Compound	Symmetry	System	Method	Remark	Result
hexagonal N6Ta5	P6_3/mcm	interstitial Fe (Fe_i) diffusion	r²SCAN	-	Bader charge on Fe at the saddle point 0.79 e; Fe magnetic moment at the saddle point 2.49 μ_B; relaxation volume ΔV_rel at the transition state 12.4 Å^3; minimum Fe-N distance at the transition state 1.91 Å
α-cristobalite SiO2(101) with 4.9 single silanols per nm²	-	Fe atom (in C8H17FeN2; bonded to 2 N, and to 2 O of the surface) of the adsorbed product of the step O-H* + Fe(iPr-amd)2 → O-Fe(iPr-amd)* + HiPr-amd (iPr-amd = N,N'-diisopropylacetamidinato), coverage 0.61 per nm²	r2SCAN on r2SCAN+rVV10 geometries	the product may have lower forms	ground-state Bader charge of Fe 1.34 e; m_spin at the Fe site (ground state) 3.51 μ_B
IrSi	Pnma	Fe migration by the vacancy mechanism, on Ir's site, paired with a vacancy of Ir, axes b < a < c	r²SCAN	-	Bader charge on Fe at the saddle point 0.20 e; Fe magnetic moment at the saddle point 2.06 μ_B; relaxation volume ΔV_rel at the transition state -0.7 Å^3; minimum Fe-Si distance at the transition state 2.32 Å; minimum Fe-Ir distance at the transition state 2.58 Å
NbN	P-6m2	Fe migration by the vacancy mechanism, on N's site, paired with a vacancy of N	r²SCAN	-	Q_Bader(Fe), lowest-energy state -1.09 e; magnetic moment of the iron atom in the minimum-energy configuration 0 μ_B; relaxation volume Ω_rel of the lowest-energy state 9.1 Å^3; d_min(Fe-N) in the lowest-energy configuration 2.09 Å; d_min(Fe-Nb) in the lowest-energy configuration 2.20 Å